VNb2Ta2N5 (#187), neutral interstitial nitrogen, 40-atom supercell by SOGGA → electronic density of states near the Fermi level (within about 0.4 eV) 0.175 states/eV per atom
Pt2Se3 (#12) by rev-vdW-DF2 → electronic density of states near the Fermi level (within about 0.4 eV) 0.304 states/eV per atom
La2Ni4GeSb3 (P-4m2), Bi substituting for Sb (4-fold site), 1 in 12 by rev-vdW-DF2 → electronic density of states near the Fermi level (within about 0.4 eV) 0.554 states/eV per atom
MnBiO4 (Cmmm), Cd substituting for Mn, 1 in 4 by HSE → electronic density of states near the Fermi level (within about 0.4 eV) 0.084 states/eV per atom, spin polarization P close to the Fermi level 21.46 %, total spin magnetic moment of the cell 10.41 μB, maximum spin magnetic moment on a single atom 3.595 μB
Cu3Ag (#12) by vdW-DF → electronic density of states near the Fermi level (within about 0.4 eV) 0.296 states/eV per atom
Rh3In3Ga (R-3m), Ag substituting for In, 8.33% Ag by WC → electronic density of states near the Fermi level (within about 0.4 eV) 0.485 states/eV per atom
ScNi4Au (F-43m) by GGA-PBEsol → electronic density of states near the Fermi level (within about 0.4 eV) 1.109 states/eV per atom
Al3GaCo4 (#47) by DFT-LDA → electronic density of states near the Fermi level (within about 0.4 eV) 0.550 states/eV per atom
PtRh3Ca2 (#166), substitutional silver impurity at the rhodium site, sublattice concentration 1/12 by optB88-vdW → electronic density of states near the Fermi level (within about 0.4 eV) 0.710 states/eV per atom
Sr2MgAg (Fm-3m) by rMS-RPBEl → electronic density of states near the Fermi level (within about 0.4 eV) 0.825 states/eV per atom
Y2NbIr4Si3 (P-4m2) by HSE → electronic density of states near the Fermi level (within about 0.4 eV) 0.426 states/eV per atom
Co7Ti4Ge6 (#229), neutral hydrogen interstitial, 34-atom supercell by HSE (remark: doubtful: the average over energy may be far from the value at the Fermi level itself, and can even change the other way) → electronic density of states near the Fermi level (within about 0.4 eV) 0.604 states/eV per atom
6R-TaSe2 (#160), substitutional tellurium impurity at the tantalum site (site 2 of 2), sublattice concentration 1/8 by r²SCAN+D3(BJ) → electronic density of states near the Fermi level (within about 0.4 eV) 0.440 states/eV per atom
Cu4PtSr (#187) by DFT-LDA → electronic density of states near the Fermi level (within about 0.4 eV) 0.283 states/eV per atom
AgLaCaSi3 (#69), neutral interstitial silicon, 24-atom supercell by r²SCAN → electronic density of states near the Fermi level (within about 0.4 eV) 0.370 states/eV per atom
V2NbTa3C3 (#8) by r²SCAN+SOC → electronic density of states near the Fermi level (within about 0.4 eV) 0.374 states/eV per atom
Mo2Ta2Se5Te3 (#156), neutral tantalum on the molybdenum site (next to 6 Se), 36-atom supercell by GGA-PBEsol → electronic density of states near the Fermi level (within about 0.4 eV) 0.520 states/eV per atom, maximum spin magnetic moment on a single atom 0.000 μB
Zr5SnGe2 (Fmmm) by GGA-PBEsol → electronic density of states near the Fermi level (within about 0.4 eV) 0.944 states/eV per atom
AlGaAu2Ba (#67), substitutional palladium impurity at the gold site (5-fold site), sublattice concentration 1/12 by optB88-vdW → electronic density of states near the Fermi level (within about 0.4 eV) 0.559 states/eV per atom
Al3IrRu2Sc3 (#189) by HISS → electronic density of states near the Fermi level (within about 0.4 eV) 0.487 states/eV per atom
Ti2HfN3 (#129), substitutional oxygen impurity at the nitrogen site (next to 6 Ti), sublattice concentration 1/24 by r²SCAN → electronic density of states near the Fermi level (within about 0.4 eV) 0.384 states/eV per atom
AlZnY2 (#225) by HSE → electronic density of states near the Fermi level (within about 0.4 eV) 0.475 states/eV per atom
Y5BSe4 (#87) by r²SCAN+SOC → electronic density of states near the Fermi level (within about 0.4 eV) 0.329 states/eV per atom
Pt4CaSi2 (#136), substitutional sodium impurity at the calcium site, sublattice concentration 1/4 by SCAN → electronic density of states near the Fermi level (within about 0.4 eV) 0.386 states/eV per atom
SnLa4SbSe2 (#10) by DFT-LDA (remark: doubtful) → electronic density of states near the Fermi level (within about 0.4 eV) 0.332 states/eV per atom
GaRh2CaGe (#107), substitutional zinc impurity at the gallium site, sublattice concentration 1/5 by r²SCAN+SOC → electronic density of states near the Fermi level (within about 0.4 eV) 0.397 states/eV per atom
Cu4PbBa3Te8 (#107) by HSE → electronic density of states near the Fermi level (within about 0.4 eV) 0.181 states/eV per atom
GaPt5P (#123), neutral gallium on the platinum site (11-fold site), 28-atom supercell by HSE → electronic density of states near the Fermi level (within about 0.4 eV) 0.256 states/eV per atom
Ir2LaGeP (#129), neutral phosphorus on the iridium site (4-fold site), 30-atom supercell by r²SCAN → electronic density of states near the Fermi level (within about 0.4 eV) 0.438 states/eV per atom
Al6PtSr (#123), substitutional copper impurity at the platinum site, sublattice concentration 1/4 by GGA-PBEsol → electronic density of states near the Fermi level (within about 0.4 eV) 0.284 states/eV per atom
TaVO4 (#119), neutral tantalum vacancy, 30-atom supercell by HSE → electronic density of states near the Fermi level (within about 0.4 eV) 0.001 states/eV per atom, total spin magnetic moment of the cell 5 μB, maximum spin magnetic moment on a single atom 1.644 μB
Al11Hf5 (#99), substitutional nickel impurity at the aluminum site (site 2 of 7), sublattice concentration 1/22 by r²SCAN → electronic density of states near the Fermi level (within about 0.4 eV) 0.364 states/eV per atom